Computed values

Within LAK on r2SCAN geometries, an O atom (bonded to 2 Ga and 1 Zn; 3.46 Å from the defect) at interstitial H (charge +1; as a hydroxyl; nearest metals Zn at 2.4 Å, Zn at 2.6 Å, Zn at 2.6 Å, Zn at 3.0 Å and Ga at 3.0 Å) in amorphous Ga-Zn oxide (Ga:Zn = 1:5) (remark: such values missed their lab check; a learned potential made the glass) is found to have a ¹⁷O C_Q of 4.87 MHz.